CoHfSi2Zr (C2/m, no. 12); BEEF-vdW; electronic density of states near the Fermi level (within about 0.2 eV) 0.680 states/eV per atom
Al3Ce2Ni2Si5 (Cm, no. 8); DFT (LDA) (remark: doubtful: the average over energy may be far from the value at the Fermi level itself, and can even change the other way); electronic density of states near the Fermi level (within about 0.4 eV) 1.013 states/eV per atom
CdMgS2 (R3m, no. 160), Mg_i⁰, 32-site supercell, all Δμ = 0 relative to the elemental phases; DFT-r2SCAN; formation energy E_f 1.80 eV
BaGaGeH (P3m1, no. 156), V_Ga⁰, 36-site supercell, all Δμ = 0 relative to the elemental phases; DFT-r2SCAN; formation energy E_f 3.10 eV
Au3In4 (I-43d, no. 220), Au_In⁰, supercell of 28 atoms, under gold-rich conditions; DFT-HSE06 (remark: doubtful: it includes the strain energy of another functional's geometry); formation energy E_f 0.02 eV
Se6TaTe2W3 (Pmm2, no. 25); r2SCAN-L; electronic density of states near the Fermi level (within about 0.4 eV) 0.247 states/eV per atom
Co11PbSi4 (Pm-3m, no. 221); DFT (LDA); highest spin moment of any atom 1.266 Bohr magnetons; E_MAE (easy axis > 0) 0.000 meV/atom; uniaxial magnetocrystalline anisotropy constant Ku (positive for easy axis) 0.000 MJ/m³; orbital moment m_orb of the most strongly magnetic element 0.063 Bohr magnetons
BaMoSbO6 (P312), neutral Sb interstitial, 27-atom cell; DFT-HSE06; electronic density of states near the Fermi level (within about 0.4 eV) 0.007 states/eV per atom
AgAu2Mg4Rh (R-3m, no. 166); DFT-r2SCAN; lattice parameter a 4.543 angstrom; length of lattice vector c 22.49 angstrom; D_calc 8.698 g/cm³; mean nearest-neighbour distance 2.737 angstrom; shortest interatomic distance d_min 2.725 angstrom
YScO3 (Imma), Ba substituting for Y, 25% Ba; DFT-r2SCAN; lattice parameter a 5.673 angstrom; cell parameter along the b axis 8.159 angstrom; length of lattice vector c 5.611 angstrom; average nearest-neighbor distance at the 5-coordinate dopant site 2.591 angstrom; relative variation of the volume per atom 3.822 %
MgGeN2 (I-42d); DFT-r2SCAN; CBM effective mass 0.25 m_e
AmCl3 (P63/m, no. 176), V_Am⁰, calculated in a cell of 24 atoms; DFT (LDA) (remark: doubtful); electronic density of states near the Fermi level (within about 0.4 eV) 1.432 states/eV per atom; spin polarization ratio near the Fermi energy 97.62 %
BiO12Y6 (R-3, no. 148), S_O (3-fold site), x_S = 8.33%; mBEEF; electronic density of states near the Fermi level (within about 0.4 eV) 0.465 states/eV per atom
AuBa2Cu (Amm2, no. 38), (010) facet, slab thickness = 6.8 Å; DFT-HSE06; calculated bandgap 0.00 eV
Rh7V (Fm-3m, no. 225), Vac_Rh⁰ (next to 10 Rh and 2 V), supercell of 32 atoms, under rhodium-rich conditions; SCAN+rVV10 (remark: doubtful: it includes the strain energy of another functional's geometry); formation energy E_f 2.47 eV
KNa2O3PS (Cm, no. 8), V_P⁰, calculated in a cell of 32 atoms; DD-r2SCANH; calculated largest eigenvalue gap in the neighborhood of the Fermi level 4.243 eV; calculated energy separation between the highest filled and lowest empty states 2.285 eV; net spin magnetisation per cell 1 Bohr magnetons; highest spin moment of any atom 0.029 Bohr magnetons
Cd6SSe5 (Cmmm, no. 65), (100) facet, slab thickness = 8.4 Å; DFT-r2SCAN; calculated bandgap 0.00 eV
SSeSn (F-43m, no. 216), (110) facet, slab thickness = 9.4 Å; DFT-PBEsol; electron affinity (EA) 5.11 eV
Ga2Sc2Zr (P4/mbm, no. 127); DFT-r2SCAN; electronic density of states near the Fermi level (within about 0.4 eV) 1.049 states/eV per atom
AgBaMg2Zn (I4mm, no. 107), (100) facet, slab thickness = 9.1 Å; HISS; calculated bandgap 0.00 eV
CuP4 (P21/c), (010) surface, 4.8 Å film; MACE-MPA-0 (machine-learned potential); surface energy 0.61 J m-2
As5BGa2In2 (I-4m2, no. 119), (100) facet, slab thickness = 7.9 Å; DFT-HSE06; calculated bandgap 0.71 eV
HfNb6Ta (Amm2, no. 38); DFT-PBEsol; compression modulus 172 GPa
Al2CuPt2Ti (P2/m, no. 10); DFT-r2SCAN; lattice parameter a 4.662 angstrom; cell parameter along the b axis 7.948 angstrom; length of lattice vector c 5.287 angstrom
Se4SnZn2 (I-42m, no. 121), In_Sn, substituted fraction x = 1/5; DFT-HSE06; calculated largest eigenvalue gap in the neighborhood of the Fermi level 1.997 eV
CuIMgP (Pmm2, no. 25), Cu_P⁰, calculated in a cell of 32 atoms; DFT-PBEsol; electronic density of states near the Fermi level (within about 0.4 eV) 0.377 states/eV per atom
GeSiTi2V2 (P4mm, no. 99), Vac_Ti⁰ (next to 1 Ge and 4 Si), 24-site supercell, all Δμ = 0 relative to the elemental phases; vdW-DF3-opt2; formation energy E_f 3.93 eV
Ga2MnO8W (Cmmm, no. 65); PBEsol+DMFT; largest lasting magnetic moment of any d shell in the paramagnetic regime 2.963 Bohr magnetons; largest equal-time local magnetic moment of any d shell 3.162 Bohr magnetons
HfGeO4 (P-421m), (100) surface, 11.6 Å film; HISS; electron affinity (EA) 3.48 eV
double perovskite Ca2NiO6W, S_O (site 3 of 3), substituted fraction x = 1/24; AK13; calculated largest eigenvalue gap in the neighborhood of the Fermi level 1.500 eV; calculated energy separation between the highest filled and lowest empty states 1.500 eV
CGeSi3 (Cm, no. 8), V_Ge⁰ (next to 3 C and 1 Si), 40-site supercell, all Δμ = 0 relative to the elemental phases; r2SCAN+SOC; formation energy E_f 3.37 eV
CaF8Sr3 (I4/mmm, no. 139), Ag_Ca, substituted fraction x = 1/4; DFT-r2SCAN; calculated largest eigenvalue gap in the neighborhood of the Fermi level 5.872 eV